Formula; Symmetry; Case; Method; Remark; Result
Ti-Rh compound Ti₂Rh; I4/mmm; substitutional Sb on the Ti site (SbTi), 1 in every 18 substituted; GGA-PBEsol; -; substitution energy 0.0 eV
V-Ag compound V₃Ag₂; I4/mmm; (1 1 0) slab, 4.2 Å thin film; HISS; doubtful: it includes the strain energy of another functional's geometry; γ_surf 1.6 J m-2